Calculated properties

Calculations on CTi2 in #164 with HSE yield an elastic constant C13 of 45.85 GPa, an elastic constant C33 of 292.2 GPa, an elastic constant C44 of 31.42 GPa and a ν_VRH of 0.290.
With PET-OMat-S (machine-learned potential), we obtain for Cd6SSe4Te in P3m1 a minimum optical phonon frequency ω_min at the Γ point (imaginary modes negative) of -34.77 cm⁻¹.
With SevenNet-l3i5 (machine-learned potential), we obtain for ZrIr2Si3 in I4/mmm a formation energy from the elements of -0.7 eV per atom.
With DFT-LDA, we obtain for HgInGa4Se8 in #111 (+1% biaxial strain parallel to (001)) a N(E) within ~0.4 eV of E_F of 0.254 states/eV per atom.
With GGA-PBEsol, we obtain for Sc2SnTeSe4 in #1 an atomic volume of 30 A^3/atom.
Calculations on Mg4Nb2Se9 in #176 with GGA-PBEsol yield a formation energy from the elements of -0.9 eV per atom.
Calculations on Ba2AgAuTe2F2 in #115 with SevenNet-l3i5 (machine-learned potential) yield a minimum optical phonon frequency ω_min at the Γ point (imaginary modes negative) of -27.05 cm⁻¹.
With GGA-PBEsol, we obtain for 8H-SiC in #186 (-2.4% biaxial strain parallel to (11-20)) a directionally averaged hole effective mass (harmonic mean) of 0.584 m_e, a strain energy of 21.97 meV/atom and a mean in-plane stress σ_∥ (positive = tensile) of -13.72 GPa. When unstrained SiC (α, P63mc) is measured, the hole mass is 1 m_e (weighted average).
Calculations on Hf2CuCo3 in #194 with HISS yield a N(E) within ~0.4 eV of E_F of 0.506 states/eV per atom, a spin polarisation in the vicinity of the Fermi level of -20.93 % and a largest on-site spin moment of 1.864 Bohr magnetons.
With HSE03, we obtain for Co2Ag3Ir3 in #38 (same cell size and shape as Co2Ag3Cu3) a total magnetic moment per atom of 0.9 Bohr magnetons per atom.
With GGA-PBEsol, we obtain for Li2HgGeS3Se in #8 a compression modulus of 41 GPa.
Calculations on CdMgO2 in I-42d with r²SCAN yield a formation energy from the elements of -2.0 eV per atom.